Computed values

Q: What does r2SCAN+SOC give for the neutral point defect V$_\text{C}$ in Nb$_{4}$GeC$_{2}$Sb (P-6m2, hexagonal) (supercell of 32 atoms)?
A: The density of states within about 0.4 eV of the Fermi level is 0.428 states/eV per atom.

Task: estimate the vdW-DF-cx result for the (11-20) surface of MoPd3 (R-3m) (8.2 Å film) (remark: doubtful: it includes the strain energy of another functional's geometry).
Answer: surface energy 2.40 J/m²

Q: What does mBEEF give for the point defect Cd$_\text{In}$ in indium tin telluride In$_{2}$SnTe (I-42d, tetragonal) (1 in every 16 substituted) (remark: doubtful: the moment doesn't fit the electron count, so bands are partly filled on this k-mesh)?
A: The net spin moment of the cell is 0.656 μB and the largest spin moment on one atom is 0.074 μB.

Q: What does r²SCAN give for the neutral point defect V$_\text{Pd}$ in Mg-Pd-Zn compound Mg$_{5}$PdZn$_{2}$ (Fmmm, orthorhombic) (supercell of 32 atoms)?
A: The density of states within about 0.4 eV of the Fermi level is 0.302 states/eV per atom.